DFT results

NaMgSb in P4/nmm (-3.6% biaxial strain in the (001) plane, other dimensions held) was studied in PBE+D4 (remark: doubtful: the cell isn't fully relaxed), where its energy relative to the unstrained cell equals 46.92 meV/atom and its mean in-plane stress, positive in tension equals -3.231 GPa. Ti5RuAlC3 in R3m (ε_[0001] = +1%, uniaxial) was studied in MACE-MPA-0 (machine-learned potential), where its energy relative to the unstrained cell equals 0.975 meV/atom and its uniaxial stress, positive in tension equals 2.527 GPa. Within PET-OMat-S+D3(BJ) (machine-learned potential), an ultrathin sheet of Bi2Te3 (dibismuth tritelluride) (biaxial in-plane strain ε = +1%) is found to have an energy relative to the unstrained cell of 1.225 meV/atom and a mean in-plane stress, positive in tension of 0.589 N/m. Within MACE-MPA-0 (machine-learned potential), NbZrO4 in P-4m2 ((110) biaxial strain, ε = -1%) is found to have an energy relative to the unstrained cell of 2.693 meV/atom and a mean in-plane stress, positive in tension of -3.907 GPa. GeSi3O8 in P321 (-1% biaxial strain in the (0001) plane) was studied in PBEsol, where its energy relative to the unstrained cell equals 0.864 meV/atom and its mean in-plane stress, positive in tension equals -0.658 GPa. Within GFN1-xTB (tight binding), SnSi4Ge5 in Cm (-3% uniaxial strain along [001], other dimensions held) is found to have an energy relative to the unstrained cell of 9.461 meV/atom and a uniaxial stress, positive in tension of -4.313 GPa. MgZrRuIn in P4mm (+1.5% uniaxial strain along [110]) was studied in PET-MAD-S 1.6 (machine-learned potential), where its energy relative to the unstrained cell equals 1.383 meV/atom and its uniaxial stress, positive in tension equals 1.660 GPa. MgSiNSb in P3m1 (ε_[0001] = -2%, uniaxial) was studied in PBEsol, where its energy relative to the unstrained cell equals 2.852 meV/atom and its uniaxial stress, positive in tension equals -2.369 GPa. Within PET-OMAD-S (machine-learned potential), an ultrathin sheet of ZrMoSe4 (+0.5% in-plane uniaxial strain perpendicular to the shortest lattice vector) is found to have an energy relative to the unstrained cell of 0.165 meV/atom and a uniaxial stress, positive in tension of 0.306 N/m. Mg2CdZn2O5 in R3m (ε_[11-20] = -1%, uniaxial) was studied in SevenNet-0+D3(BJ) (machine-learned potential), where its energy relative to the unstrained cell equals 0.381 meV/atom and its uniaxial stress, positive in tension equals -0.958 GPa. Within r²SCAN+rVV10, Sb3AsSe3 in R3m (ε_[1-100] = -2.4%, uniaxial) is found to have an energy relative to the unstrained cell of 1.330 meV/atom and a uniaxial stress, positive in tension of -0.566 GPa. AlBNAs in P-6m2 (-1% uniaxial strain along [11-20]) was studied in PBE+D3(BJ), where its energy relative to the unstrained cell equals 1.774 meV/atom and its uniaxial stress, positive in tension equals -3.635 GPa. CsScCl4 in P42/nmc ((001) biaxial strain, ε = +2%) was studied in PET-MAD-S 1.6 (machine-learned potential), where its energy relative to the unstrained cell equals 1.619 meV/atom and its mean in-plane stress, positive in tension equals 0.312 GPa. Within PBE, ReO3-type tungstia (ε_[111] = +3%, uniaxial) is found to have an energy relative to the unstrained cell of 7.477 meV/atom and a uniaxial stress, positive in tension of 5.869 GPa. GaP (gallium monophosphide) in R-3m ((10-10) biaxial strain, ε_∥ = -2.4%, ε_⊥ = 0) was studied in CHGNet 0.3.0 (machine-learned potential), where its energy relative to the unstrained cell equals 10.87 meV/atom and its mean in-plane stress, positive in tension equals -3.626 GPa. ZnTe (zinc telluride) in P6422 ((0001) biaxial strain, ε = +0.75%) was studied in PBEsol, where its energy relative to the unstrained cell equals 0.660 meV/atom and its mean in-plane stress, positive in tension equals 0.641 GPa.